r2SCAN+rVV10 gives chalcopyrite CaGeN2 a density of 4.50 g/cm³, an energy above competing phases of -141 meV/atom and a cohesive energy of 4.83 eV/atom. LAK gives Sr2CaP2 (P3m1) a formation energy of -1.24 eV/atom. r²SCAN predicts that YGe3 (Cmcm) has a net magnetic moment of 0.00 μB/atom. r2SCAN+U+rVV10 gives K3Na2Mn5O10 (P21/m) a net magnetic moment of 0.00 μB/atom.